First-principles data

Compound  Symmetry  Theory  Remark  ΔH$_{mix}$ relative to Pb$_{2}$CdS$_{3}$ (Immm) and Pb$_{2}$CdSe$_{3}$ (Immm) [meV/atom]
Pb2CdSeS2  C2/c  r2SCAN meta-GGA  doubtful: the cell and its end members may not have kept one structure  2.982